Calculated properties

1. Nb_4/TiO2(110) (rutile, clean surface): r²SCAN+rVV10 (remark: depends on the slab's thickness; this method missed its lab check; reactions weren't searched for, so a lower one may exist) energy of the surface-bond-breaking configuration relative to the lowest-energy intact configuration -0.53 eV
2. monoclinic zirconium oxide, Zr-site Mo, charge +1, spin 1/2, about C1 symmetry, nucleus: Mo with 7 O at 1.88 to 2.31 Å, part of the defect and with the most spin: r²SCAN on HSE06 geometries Voronoi atomic spin population ρ 0.808 electrons
3. amorphous mixed oxide of indium, gallium and zinc in the atomic proportions 1:1:4, metal with a share of the trapped electrons at an O vacancy (charge 0): HSE06 on r²SCAN geometries (remark: such values missed their lab check; a learned potential made the glass) magnitude of the ⁶⁷Zn quadrupole coupling constant C_Q, averaged over 22 sites where the metal is Zn 20.0 MHz, minimum magnitude of the ⁶⁷Zn quadrupolar coupling constant C_Q over 22 sites where that atom is Zn 5.3 MHz, ⁶⁷Zn C_Q magnitude (max of 22 Zn sites) 40.2 MHz, 1σ dispersion in the magnitude of C_Q (e²qQ/h) for ⁶⁷Zn over 22 zinc sites 9.2 MHz
4. polar orthorhombic (Pca21) ZrO2 with V on 3.12% of the cation sites and N on 1.56% of the anion sites, stress-free, one quasi-random Zr31VO63N cell: DFT (r2SCAN) mean static dielectric constant at fixed strain 26.8, clamped static relative permittivity along a (long axis) 22.1, ε22^S (static) 29.0, clamped static relative permittivity along the polar axis c 29.2
5. cadmium(II) telluride, Cd-site Pb, net magnetization 1 μB (q = +1), 0 μB (q = 0): DD-r²SCAN (remark: from an extrapolated curve; such barriers missed their lab check, and real ones can be far lower) classical activation energy for electron capture at charge +1, from the CC diagram 0.93 eV
6. cubic aluminium (space group Fm-3m), Sb solute: DFT (r2SCAN) (remark: this method missed its lab check on differences between solutes) activation energy for vacancy-mediated diffusion at equilibrium, referenced to the most stable site 1.17 eV
7. amorphous In-Ga-Zn oxide (In:Ga:Zn = 2:3:1), O atom (bonded to 3 Ga; 1.94 Å from the defect) at interstitial H (charge +1; as a hydroxyl; nearest metals Ga at 2.4 Å, Ga at 2.6 Å, In at 2.7 Å, Ga at 2.8 Å and Ga at 3.0 Å): DFT (r2SCAN) (remark: such values missed their lab check; a learned potential made the glass) C_Q (e²qQ/h) of ¹⁷O 4.62 MHz, quadrupole asymmetry parameter η 0.54
8. gallium(III) phosphide, P-site vacancy, net magnetization 0 μB (q = +1), 1 μB (q = 0): HISS (remark: one charge is never the lowest (negative U); one vibration describes it poorly; such barriers missed their lab check, and real ones can be far lower) Marcus electron-capture barrier, q = +1 0.12 eV
9. amorphous In-Ga oxide (In:Ga = 1:1), O atom (bonded to 2 In and 1 Ga; 3.92 Å from the defect) at interstitial H (charge +1; as a hydroxyl; nearest metals Ga at 2.3 Å, Ga at 2.4 Å, Ga at 2.7 Å, Ga at 2.8 Å and In at 2.9 Å): HSE06 on r²SCAN geometries (remark: such values missed their lab check; a learned potential made the glass) C_Q (e²qQ/h) of ¹⁷O 4.59 MHz
10. amorphous HfO2 on amorphous InGaZn4O7, O atom (bonded to 1 Ga at 1.97 Å, 2 Zn at 1.98 to 2.06 Å and 1 In at 2.14 Å; 2.6 Å from the defect's centre; 3.5 Å into the amorphous InGaZn4O7 from the interface) at an O vacancy (charge 0; 2.7 Å into the amorphous InGaZn4O7 from the interface) in a stack: PBEsol ΔSCF on HSE06 geometries (remark: atoms' shifts narrowly missed their lab check; one small model of the interface) EB − ⟨EB⟩ for O 1s (average taken inside the amorphous InGaZn4O7 without the defect) 0.12 eV, O 1s binding energy shift due to initial-state effects, relative to the line averaged over the interior of the amorphous InGaZn4O7 before the defect is introduced 0.24 eV, core-hole relaxation contribution to the O 1s chemical shift vs. the defect-free a-InGaZn4O7 interior average -0.12 eV
11. Zr atom dissolved interstitially in amorphous Si3N4, total charge +1, EF halfway between the band edges, sample mean over cells with the metal at each cell's lowest-energy site: HSE06 on r²SCAN geometries (remark: not checked against measurements; a learned potential made the glass; the guest binds to a flaw of the glass in some cells; an electronic state is unsure) solution energy with a gas-phase Zr atom as reference -5.72 eV
12. MoO2Br2* → MoO2Br* + Br* step on Si-terminated Mo3Si(110) at a N(CH3)2 precoverage of 3.7 nm⁻², supercell area of 1.35 nm²: harmonic transition-state theory on r²SCAN+rVV10//rev-vdW-DF2 (remark: the same calculation in rev-vdW-DF2 missed its lab check on clean surfaces' barriers; the barrier may be too high, as the path starts above the reactants' lowest state; the layer rearranges into a higher form than its reference, and a lower one may exist; the search may have missed a lower arrangement of the layer; may be too fast, as any rise to the separated fragments isn't counted) log₁₀ of the reaction probability per gas-surface collision at 300 °C, without blocking by the layer 0.0
13. layered hexagonal AlN with Zr donors on 6.25% of the cation sublattice and compensating metal-site vacancies on 2.08% of it, flat layers imposed, wz (0001) in-plane lattice, ε∥ = +1%, 1 SQS, Al44Zr3N48: r²SCAN+rVV10 volume per cation 19.21 Å³, axial ratio 1.379, (σxx + σyy)/2 with z along the plane normal, tensile positive -22.2 GPa
14. interstitial N near the interface of amorphous Al2O3 on amorphous InGaZnO4, 1.1 Å into the amorphous InGaZnO4 from interface 1, bonded to 1 Ga + 2 O at charge +3, bonded to 1 Al + 1 Ga + 1 O + 1 Zn at charge -1: TASK (remark: one site in one model; the glass itself may hold the carrier; the same calculation in HSE06 missed its lab check) trap energy ET − EV for the +1/0 transition, with respect to the a-InGaZnO4 valence band 1.56 eV, trap energy ET − EV for the 0/-1 transition, with respect to the a-InGaZnO4 valence band 2.11 eV
15. alpha-quartz SiO2 (space group P3221), vacancy of O next to interstitial H, net spin 0 μB at charge +3 and 1 μB at charge +2: HISS (remark: one charge is never the lowest (negative U); the pair isn't bound at some charges; an unsure charge correction; such values missed their lab check) 0 K emission peak width (FWHM) for capture of a VBM hole by the +2 charge state 0.68 eV
16. hydroxylated monoclinic HfO2(-111), with 2.3 terminal OH and 2.3 bridging OH per nm², reaction O-H* + O-SiH(NMe2)2* → (O)2SiH(NMe2)* + HNMe2 (later ligand exchange; following O-H* + SiH(NMe2)3 → O-SiH(NMe2)2* + HNMe2; the grafted Si is bonded to one O of the surface), 1.31 nm² cell: HSE06-D3(BJ)//r²SCAN+rVV10 (remark: r2SCAN+rVV10 missed its lab check on barriers; a higher saddle may lie on the way; other bonds change too; the by-product is still bonded) reverse activation barrier Ea,r with respect to the adsorbed products 0.15 eV